Crystal & Space group & Case & Theory & Remark & Result \\
\hline
alpha-quartz silica & - & iron interstitial defect, +1 charge state, S = 3/2, symmetry close to C2 & PBEsol on HSE06 geometries & - & total spin-up minus spin-down population of the Fe atoms 2.87 electrons; total spin-up minus spin-down population of the O atoms 0.13 electrons; total spin-up minus spin-down population of the Si atoms -0.01 electrons \\
WCl$_{6}$ on a (2×2)-O overlayer at hcp hollows on Ru(0001), θ_O = 1/4 ML & - & coverage 0.99 per nm², reacted: split into WCl4 (on O and Ru) and 2 × Cl (on Ru), 2 W-Cl bonds opened & r2SCAN+rVV10 & - & E$_{c}$^nl contribution to E$_{ads}$ -1.25 eV \\
wurtzite gallium nitride & No. 186 & substitutional arsenic impurity at the nitrogen site, spin magnetic moments of 1 and 0 μB in charge states +1 and 0, respectively & HSE06 & such values missed their lab check & luminescence band width at 0 K for capture of an electron by the defect with charge +1 0.39 eV \\
bare molybdenum(110) & - & reaction Mo(cht)(CO)3 → Mo(cht)(CO)3* (between the inhibitors; Mo(cht)(CO)3 = tricarbonyl(cycloheptatriene)molybdenum) at a full inhibitor layer of ethanol (bound by EtOH → C2H5O* + ½ H2; 5.9 per nm²), less one molecule per cell,, 1.54 nm² supercell & rev-vdW-DF2//r2SCAN+rVV10 & not checked against measurements; the inhibitors move aside, over an unknown barrier; the reference layer relaxed to a lower form & energy of the adsorbed products relative to the separated reactants -3.58 eV \\
non-crystalline InGaZnO$_{4}$ formed by cooling at 270 kelvin per picosecond & - & Ga atom (with a share of the trapped electrons; neighbours O at 1.89, 1.93 and 1.98 Å; nearest metal Zn at 2.56 Å; 1.68 Å from the defect) at an O vacancy (charge 0; the missing O was bonded to 1 In, 1 Ga and 2 Zn; nearest metals Zn at 1.7 Å, Zn at 1.7 Å, Ga at 1.7 Å, In at 2.4 Å and In at 3.4 Å) & LAK ΔSCF on r2SCAN geometries & not checked against measurements; a learned potential made the glass; includes a lasting rearrangement of the glass & Ga 2p core-level binding energy shift relative to the Ga average in the defect-free film -0.56 eV \\
silicon–carbon bond scission by the OH⁻ ion in water for SiC or SiCO modeled as the cluster Si(OH)$_{3}$-CH$_{2}$SiH$_{3}$ & - & microsolvated by 2 extra waters, 1 mol/L etchant, associative route & ωB97M-V/C-PCM//B3LYP-D4 & this method missed its lab check; the change with temperature is unreliable & common logarithm of the transition-state theory (TST) rate per bond per second in 1 molar etchant at 80 °C 0.0 \\
reaction GeHI$_{3}$(g) + e⁻ → GeHI$_{2}$⁺(g) + I⁻(g) + e⁻ & - & - & B2GP-PLYP-D3(BJ)//ωB97X-D3(BJ) & not checked against measurements & thermodynamic threshold energy at 0 K 7.17 eV \\
amorphous Si2N2O with 1.7 NH2, 3.4 OH and 3.4 NH per nm² & - & etch step (*NH)(*O)SiF2 + HCl(g) → (*O)SiClF2···*NH2 (HCl adding across the Si-N back bond; once the site has reacted with 1 HF), at the Si that starts bonded to F at 1.58, F at 1.60, O at 1.62 and N at 1.68 Å, 1.18 nm² cell & r2SCAN+rVV10 & its edge-sharing tetrahedra may be unusually reactive; one patch of a glass that a learned potential made; one site of one small amorphous model; other bonds change too; the surface is metastable, as it has a lower form & product Si-Cl bond length (new bond) 2.26 angstrom; product N-H bond length (new bond) 1.02 angstrom \\
BN (boron nitride) & No. 216 & substitutional tantalum impurity at the boron site, q = +2, defect density 1×10²⁰ cm⁻³, without phonon-carrier scattering & PBEsol (partly with r2SCAN force constants) + T-matrix and Boltzmann transport & the same calculation in r2SCAN missed its lab check on dopants that give free carriers; the defect's scattering is probably a little low; from a small supercell, whose images affect the defect strongly & drop in κ$_{lat}$ at T = 300 K 71 %; 300 K thermal resistivity rise due to defects 2.9 m K/kW \\
180° (110) wall between ferroelectric domains of Pca21 orthorhombic HfO$_{2}$ & - & with the tetragonal pattern reversed and the polar layers in register & HSE06 on r2SCAN+rVV10 geometries & not checked against measurements & calculated E$_{g}$ (of a single domain, on the supercell's k-mesh) 6.13 eV; calculated E$_{g}$ (with the walls, on the supercell's k-mesh) 6.10 eV; E$_{VBM}$ − E$_{VBM}$(single domain) -0.02 eV; conduction band edge relative to a single domain's -0.05 eV \\
bulk solid CuCl$_{2}$ & C2/m & etch reaction CuCl2(s) + 2 CH4(g) → Cu(CH3)2(g) + 2 HCl(g) & rev-vdW-DF2//r2SCAN+rVV10 & only r2SCAN+rVV10 has a lab check's verdict & overall reaction energy, normalised to the number of atoms removed 4.47 eV \\
β-Si3N4(0001) with 6.0 OH and 6.0 NH per nm² & - & (cyclopentadienyl)trimethoxohafnium adsorbed, 1.50 nm² cell & transition-state theory on ωB97M-V//r2SCAN+rVV10 & not checked against measurements; the slab has a lower form & k$_{B}$ T² d ln k$_{des}$/dT for molecular desorption at 250 °C 1.23 eV; log10[k$_{des}$,mol (s⁻¹)] at 150 °C 7.1; log10[k$_{des}$,mol (s⁻¹)] at 250 °C 9.9; log10[k$_{des}$,mol (s⁻¹)] at 350 °C 11.8 \\